When the etch step (*Ge)2(*GeH)Ge(SH) + HF(g) + H2O(g) → (*Ge)2(*GeH)GeF + H2O(g) + H2S(g) (HF replacing SH, with H2O as the proton's relay) on SH/H-terminated Ge(100)-(2×1), one SH and one H per dimer, with the SH groups all on one side of the row (at the site Ge, initially S at 2.26 Å and Ge at 2.45, 2.46, 2.50 Å, surface cell of 1.28 nm²) is calculated with HSE06-D3(BJ)//r2SCAN+rVV10 (remark: r2SCAN+rVV10 missed its lab check on barriers), the E_a from the adsorbed state is 1.22 eV, the E_TS relative to the separated reactants is 0.17 eV, the barrier for the reverse step, starting from the adsorbed products is 0.15 eV and the overall energy barrier, desorption included (largest energy rise from any state to any later state) is 1.46 eV. When the etch step (*Si)(*SiH)2Si• + NF3(g) → (*Si)(*SiH)2SiF + NF2(g) (the dangling bond taking F from NF3) on Si(110), with one H on each top Si atom (1.25 nm² cell) is calculated with HSE06-D3(BJ)//r2SCAN+rVV10 (remark: this method missed its lab check on barriers; semilocal DFT tends to lower or remove radicals' barriers), the E_a (from the adsorbed state) is 0.25 eV, the E_TS (relative to separated reactants) is 0.15 eV, the ΔE‡_rev (adsorbed products → TS) is 3.43 eV and the overall activation energy (maximum energy rise from any state to any later state, desorption included) is 0.25 eV. We ran RPBE//r2SCAN+rVV10 on the reaction O-H* + O-InEt2* → (O)2InEt* + C2H6 (later ligand exchange; following O-H* + InEt3 → O-InEt2* + C2H6; the grafted In is bonded to one O and one OH of the surface) on a-SiO2 surface with an areal OH density of 4.1 × 10¹⁴ cm⁻² (1.45 nm² supercell) (remark: r2SCAN+rVV10 missed its lab check on barriers; one patch of a glass that a learned potential made) and found that its energy barrier is 1.25 eV and its ΔE‡_rev (adsorbed products → TS) is 1.53 eV. We ran r2SCAN+rVV10 on the etch step (*Si)GeH3 → *SiH + GeH2(g) (GeH2 leaving; once the site has reacted with 2 H2) on (100)-oriented Si0.5Ge0.5 with a 2×1 surface whose dimer atoms each carry one H (Ge–H = 1.53/1.53/1.54 Å and Ge–Si = 2.40 Å at the reacting Ge before scission of its 1.53 and 2.40 Å bonds, 1.22 nm² supercell) (remark: this method missed its lab check on barriers; a lower path may exist; one random arrangement of the alloy; the products lie above the transition state; the saddle covers only part of the step) and found that its activation energy E_a is 1.39 eV and its overall activation energy (maximum energy rise from any state to any later state, desorption included) is 2.00 eV. When the reaction O-H* + ZnEt2 → O-ZnEt* + C2H6 (first ligand exchange) on hydroxylated α-Al2O3(0001), with 5.1 terminal OH and 5.1 bridging OH per nm² (1.37 nm² supercell) is calculated with HSE06-D3(BJ)//r2SCAN+rVV10 (remark: r2SCAN+rVV10 missed its lab check on barriers), the activation energy E_a measured from the adsorbed state is 0.65 eV, the energy of the transition state with respect to the infinitely separated reactants is -0.10 eV, the ΔE‡_rev (adsorbed products → TS) is 2.10 eV and the overall activation energy (maximum energy increase from any state to any later state, including desorption) is 0.65 eV. When the etch step (*N)SiF3 + H2O(g) → *NH + SiF3(OH)(g) (H2O breaking the last Si-N back bond; once the site has reacted with 2 HF) on β-Si3N4(0001) surface with 6.0 F atoms and 6.0 NH groups per nm² (1.50 nm² surface cell) is calculated with HSE06-D3(BJ)//r2SCAN+rVV10 with a CCSD(T) cluster correction (remark: r2SCAN+rVV10 missed its lab check on barriers), the E_a (from the adsorbed state) is 1.67 eV, the E_TS (relative to separated reactants) is 1.25 eV and the ΔE‡_rev (adsorbed products → TS) is 1.95 eV. When the reaction C (second layer) + Si (top layer) → C (top layer) + Si (second layer) (direct exchange between the top two layers; the two bonded atoms swap places directly, with no adatom or vacancy to help) on clean silicon (001) surface with a 2×1 reconstruction (2.36 nm² surface cell) is calculated with HSE06-D3(BJ)//r2SCAN+rVV10 (remark: not checked against measurements; a bare dimer is flat rather than buckled in some state; a structure isn't fully relaxed; its electronic state is in doubt; the reference surface relaxed to a lower form), the activation energy (largest minimum-to-saddle rise) is 2.01 eV and the barrier of the reverse reaction, largest rise from a local minimum to a saddle point is 2.49 eV.